Simulation summary

clean TiN(100), reaction MoOF4 → MoOF3* + F* at a full inhibitor layer of butanethiol (bound by BuSH → C4H9S* + ½ H2; 5.6 per nm²), A = 1.78 nm², P = 10 Pa
functional: transition-state theory on optB88-vdW//r2SCAN+rVV10
remark: not checked against measurements; from a constrained structure, not a true saddle; its electronic state is in doubt; other bonds change too; the adsorbed precursor is ionized, so this holds only at about one per cell; the inhibitors move aside, over an unknown barrier; the reference layer relaxed to a lower form; the top may be a constrained point on the way into the layer; with estimated vibrations
Arrhenius activation energy of the reaction from the adsorbed state (400 °C): 1.39 eV
log10 of the rate constant of the reaction from the adsorbed state in s⁻¹ (400 °C): 1.8

a-SiO2 with a surface OH coverage of 4.1 per nm², reaction O-H* + Hf(OiPr)4 → O-Hf(OiPr)3* + iPrOH (Hf(OiPr)4 = tetraisopropoxohafnium), A = 1.45 nm², P = 10 Pa
functional: transition-state theory on ωB97M-V//r2SCAN+rVV10
remark: r2SCAN+rVV10 missed its lab check on sticking probabilities; a lower path may exist; one patch of a glass that a learned potential made; the slab has a lower form
Arrhenius activation energy of the reaction from the adsorbed state (250 °C): 0.35 eV
log10 of the rate constant of the reaction from the adsorbed state in s⁻¹ (250 °C): 8.8
log10 of the reverse rate constant in s⁻¹ (250 °C): 4.4
log10 of the reaction probability per collision (250 °C): 0.0

amorphous oxide with a metal composition of In:Ga:Zn = 1:4:1, Ga atom (bonded to 4 O; 2.57 Å from the defect) at interstitial H (charge +1; as a hydroxyl; nearest metals In at 2.4 Å, Ga at 2.5 Å, Ga at 2.6 Å, Ga at 2.8 Å and Ga at 3.0 Å)
functional: HSE06 on r2SCAN geometries
remark: such values missed their lab check; a learned potential made the glass; the sign means little, as η is near 1
quadrupole coupling C_Q of ⁷¹Ga: 17.2 MHz

hexagonal lanthanum oxide, N_{O} defect, charge state -1, at the O site coordinated by 4 La at 2.37–2.45 Å
functional: r2SCAN meta-GGA
remark: such values missed their lab check, which had only other elements
initial-state La 3d binding-energy shift from the perfect crystal (mean over 3 atoms 2.3 Å from the defect's centre): -0.38 eV
initial-state La 3d binding-energy shift from the perfect crystal (one atom 2.4 Å from the defect's centre): -0.31 eV
initial-state La 3d binding-energy shift from the perfect crystal (one atom 3.6 Å from the defect's centre): 0.00 eV
initial-state La 3d binding-energy shift from the perfect crystal (one atom 4.6 Å from the defect's centre): -0.14 eV
initial-state La 3d binding-energy shift from the perfect crystal (one atom 4.7 Å from the defect's centre): -0.13 eV

InGaZnO4 with an amorphous structure, nearest metal to an H on metal at an O vacancy holding two H (charge 0)
functional: LAK ΔSCF on r2SCAN geometries
remark: not checked against measurements; a learned potential made the glass; some sites include a lasting rearrangement of the glass
core-level In 3d binding-energy shift (relative to its element's mean in the defect-free film, highest of 8 sites where that is In): 0.24 eV
scatter (1σ) of the core-level In 3d binding-energy shift (over 8 sites where that is In): 0.16 eV

monoclinic (P21/c) ZrO2 with Al on 6.25% and Sc on 6.25% of cation sites and compensating vacancies on 3.12% of O sites, fully relaxed, single Zr28Al2Sc2O62 SQS
functional: r2SCAN meta-GGA
remark: not checked against measurements
shortest edge of the pseudocubic cell: 5.157 Å
middle edge of the pseudocubic cell: 5.179 Å
longest edge of the pseudocubic cell: 5.300 Å

dissociative electron attachment to gas-phase HOF yielding F⁻ and OH
functional: B2GP-PLYP-D3(BJ)//ωB97X-D3(BJ)
remark: not checked against measurements
thermochemical threshold energy at 0 K: -1.50 eV

silicon–hydrogen bond cleavage by the HF2⁻ ion in water for silicon modeled as a SiH(SiH3)2-H cluster, extra explicit waters: 4, etchant: 1 M, mechanism: associative
functional: LC-ωPBE-D3(BJ)/SMD//B3LYP-D4
remark: this method missed its lab check
Gibbs energy barrier at 25 °C (largest rise from the reactants or any minimum reached first): 83.3 kJ/mol
log10 of the Eyring rate per bond in s⁻¹ (25 °C, 1 mol/L of etchant): -1.8

lead (#225)
functional: RPBE + Boltzmann transport with electron-phonon scattering
remark: the same calculation in r2SCAN missed its lab check on Hall coefficients for a constant mean free path
ordinary weak-field Hall coefficient at 295 K (negative if electron-like): 0.728 ×10⁻¹⁰ m³/C
phonon-limited Hall mobility at 295 K: 4.6 cm²/(V s)

wurtzite GaN with B on 12.5% of the cation sites, stress-free, one quasi-random Ga42B6N48 cell, uniform polarization reversal through the layered hexagonal structure
functional: r2SCAN+rVV10
spontaneous polarization (half the charge switched along c): 141.0 μC/cm²
mean travel of the anions relative to the cations: 1.248 Å
effective charge of an anion over its travel: -2.97 e

Pd–Ta pair (neutral atoms, isolated), lowest-energy electronic solution found, classical scattering integral over the repulsive part of the pair potential, energy as E_CM
functional: scalar-relativistic r2SCAN
remark: not checked against measurements
momentum-transfer cross section (at 100 eV): 4.84 Å²
momentum-transfer cross section (at 300 eV): 3.26 Å²
momentum-transfer cross section (at 1000 eV): 1.95 Å²
momentum-transfer cross section (at 3000 eV): 1.11 Å²

wurtzite-phase GaN, (0001) layer under equibiaxial strain of +2%, domain-wall-free polarity inversion through the h-BN-like layered structure
functional: r2SCAN+rVV10
volume per cation site (at the transition state): 22.08 Å³
c/a ratio (at the transition state): 1.499
calculated band gap (at the transition state): 2.1 eV

Sc-doped polar orthorhombic Hf0.5Zr0.5O2 (Pca2₁) with Sc on 6.25% of cation sites and charge-compensating vacancies on 1.56% of O sites, (001) film, -3% biaxial strain, Hf15Zr15Sc2O63 SQS cell, homogeneous polarization switching with polar and spacer layers interchanged
functional: DFT (PBEsol)
remark: not checked against measurements
switching barrier: 54.4 meV per formula unit
energy of the reversed state relative to the start, with the dopants left in place: 20.8 meV per formula unit
spontaneous polarization (half the charge switched along c): 58.8 μC/cm²

clean (0001) surface of ruthenium, Cl atom (bonded to Ti, and to Ru of the surface; one of 2 alike) of intact adsorbed TiCl4, at a coverage of 0.99/nm²
functional: r2SCAN ΔSCF on r2SCAN+rVV10 geometries
remark: not checked against measurements
core-level Cl 2p3/2 binding-energy shift (relative to Cl bonded to Ti in gaseous TiCl4, after adding the adsorbate-free surface's work function): -2.49 eV
initial-state part of the Cl 2p3/2 shift (relative to Cl bonded to Ti in gaseous TiCl4, after adding the adsorbate-free surface's work function): -0.10 eV
final-state (screening) part of the Cl 2p3/2 shift (relative to Cl bonded to Ti in gaseous TiCl4, after adding the adsorbate-free surface's work function): -2.39 eV

NH2/NH-terminated β-Si3N4(0001) (6.0 NH2/nm², 6.0 NH/nm²), etch step (*N)2SiF2 + HF(g) + iPrOH(g) → (*N)SiF3 + *NH + CH3(CH(CH3)(OH))(g) (HF breaking the Si-N back bond, with iPrOH as the proton's relay; once the site has reacted with 1 HF; the site also has a dative bond to *NH2), in-plane cell area of 1.50 nm²
functional: HSE06-D3(BJ)//r2SCAN+rVV10
remark: not checked against measurements; a lower adsorbed state, with the proton already passed, may exist
co-adsorption energy of both molecules before reaction (negative if bound): -1.49 eV

amorphous solid Ir65Al35, melt-quench model
functional: r2SCAN on PBEsol geometries
remark: a learned potential made the glass
rough share of the projected density of states at the Fermi level (on Ir): 98 %
rough share of the projected density of states at the Fermi level (on Al): 2 %

Hf(NH3)Br3 adsorbed on Hf/N-terminated HfN(100)
functional: rev-vdW-DF2
remark: the program warned about an electronic state
net Bader charge on the adsorbate: -0.51 e
work function change on adsorption (one adsorbate per 1.03 nm²): -0.12 eV
highest harmonic wavenumber of the adsorbate: 3433 cm-1

fluorinated α-Al2O3(0001), with 15.3 F per nm², reaction AlI* + F* + HI(g) → AlI2* + HF(g) at a top Al atom (originally bonded to 3 O and 3 F), 1.37 nm² cell
functional: RPBE//r2SCAN+rVV10
remark: not checked against measurements
reaction energy of the ligand's uptake: 0.92 eV

gas-phase dissociation BiPh → Bi + Ph
functional: r2SCAN-D4//ωB97X-D3(BJ)
remark: not checked against measurements
bond dissociation energy at 0 K: 2.14 eV

CH2C(CH2)NCHCH adsorbed on Ni/Si-terminated NiSi(010) (axes b < a < c)
functional: optB88-vdW//rev-vdW-DF2
remark: the same calculation in rev-vdW-DF2 missed its lab check
formation energy (against CH4(g), NH3(g) and H2(g)): 4.08 eV

Se diffusion along the Σ9 (221)[1-10] symmetric tilt grain boundary in fcc Ag
functional: DFT (PBEsol)
remark: the same calculation in r2SCAN missed its lab check
energy of the substitutional Se above the most stable state of Se there: 0.00 eV
energy of the pair of substitutional Se and a vacancy on Ag sites above the most stable state of Se there: 0.41 eV
energy of the Se interstitial or interstitialcy above the most stable state of Se there: 0.63 eV

Y–Gd co-doped polar o-phase Hf0.5Zr0.5O2 (Pca2_1) with Y on 3.12% and Gd on 3.12% of cation sites, compensated by vacancies on 1.56% of O sites, σ = 0, one Hf15Zr15YGdO63 SQS supercell, coherent polarization reversal with polar/spacer layer exchange
functional: DFT-LDA
remark: not checked against measurements
switching barrier: 42.4 meV per formula unit
energy of the reversed state relative to the start, with the dopants left in place: 18.2 meV per formula unit
spontaneous polarization (half the charge switched along c): 51.0 μC/cm²

gaseous Zr(SH), name: (sulfanyl)zirconium
functional: ωB97M-V without VV10//ωB97X-D3(BJ)
remark: a ground state's spin is unsure
dipole moment: 3.56 D

Si–Si bond cleavage by aqueous OH⁻ at the (100)-like SiHF-Si edge site of the H-terminated Si10 cage cluster, extra explicit waters: 3, etchant: 1 M, mechanism: associative
functional: ωB97M-V/C-PCM//B3LYP-D4
remark: this method missed its lab check; the change with temperature is unreliable; rough, as its top isn't a saddle
log10 of the Eyring rate per bond in s⁻¹ (80 °C, 1 mol/L of etchant): 5.6

(110)Si/SiO2 structure, O atom (bonded to 3 Si at 1.77 to 1.81 Å; 1.8 Å from the defect's centre; 3.7 Å into the amorphous SiO2 from the interface) at a Si dangling bond (backed by three O) (charge +1; 4.0 Å into the amorphous SiO2 from the interface) in a stack
functional: HSE06 ΔSCF
remark: atoms' shifts narrowly missed their lab check; one small model of the interface; atoms move off their sites
core-level O 1s binding-energy shift (relative to the mean line inside the amorphous SiO2 without the defect): 2.70 eV

Si–O bond cleavage by aqueous OH⁻ in the low-k organosilicate cluster model Si(CH3)2(OH)-OSiH3, extra explicit waters: 3, etchant: 1 M, mechanism: associative
functional: r2SCAN-D4/SMD//B3LYP-D4
remark: this method missed its lab check
Gibbs energy barrier at 25 °C (largest rise from the reactants or any minimum reached first): 62.7 kJ/mol
log10 of the Eyring rate per bond in s⁻¹ (25 °C, 1 mol/L of etchant): 1.8

interstitial O at the coincidence interface of tetragonal MoSi2(110) with Ti-terminated TiN(111), one impurity atom per 0.71 nm², near-coincidence match of 4:9 surface cells, in-plane rotation 0.1°, misfit accommodated by straining TiN 0.9% and 0.6%
functional: RPBE
remark: the same calculation in r2SCAN missed its lab check; an idealized interface, with no sites tried inside the TiN; the conductor would break within itself first
Rice-Wang change in the work of separation per solute atom (negative if embrittling) (solute on the MoSi2 fracture surface): -1.01 eV

amorphous oxide with a metal composition of In:Ga:Zn = 2:1:1, Zn atom (bonded to 4 O at 1.95 to 2.08 Å), quenched structure 6, no defects
functional: HSE06 on r2SCAN geometries
remark: such values missed their lab check; a learned potential made the glass
quadrupole coupling C_Q of ⁶⁷Zn: 48.9 MHz

amorphous In-Ga-Zn oxide (In:Ga:Zn = 1:1:2), O atom (bonded to 1 In, 1 Ga and 2 Zn; 3.02 Å from the defect) at an O vacancy holding one H (charge -1; as H on metal; the missing O was bonded to 1 In, 1 Ga and 2 Zn; nearest metals Zn at 1.9 Å, Zn at 1.9 Å, In at 2.5 Å, Ga at 2.9 Å and In at 3.4 Å)
functional: HSE06 on r2SCAN geometries
remark: such values missed their lab check; a learned potential made the glass; it may ionize in a larger cell; metals trap two of the electrons, and in HSE06 such forms are almost never as stable as charge +1; includes a lasting rearrangement of the glass
quadrupole coupling C_Q of ¹⁷O: 3.55 MHz

interstitial H in amorphous In-Ga oxide (In:Ga = 1:2)
functional: r2SCAN + transition-state theory
remark: a learned potential made the glass; the activation energy is too high, to judge by measurements
standard deviation over samples of the activation energy of the defect's diffusivity (charge +1, 100 to 400 °C): 0.17 eV

ZrO2:(La,Ta) in the polar Pca2₁ phase, on 12.5% and 12.5% of cation sites respectively, at zero stress, single quasirandom Zr24La4Ta4O64 supercell without domain walls, tensor axes: 1 long axis, 3 along P (P = 0 in fluorite)
functional: DFT-LDA
remark: not checked against measurements; functionals disagree widely
piezoelectric constant d33,f of a clamped film (along c): -4.49 pm/V

O-precovered Rh(111) (7.9 × 10¹⁴ O cm⁻²): H2* → 2 H*, A = 1.01 nm²
functional: optB88-vdW//rev-vdW-DF2
remark: the same calculation in rev-vdW-DF2 missed its lab check on clean surfaces' barriers; the layer rearranges into a higher form than its reference, and a lower one may exist; the search may have missed a lower arrangement of the layer; getting through the layer probably has a higher barrier
activation barrier from the adsorbed reactant: 0.37 eV
reverse activation barrier from the separately adsorbed products: 0.53 eV
energy of the transition state relative to the gas-phase reactant: 0.27 eV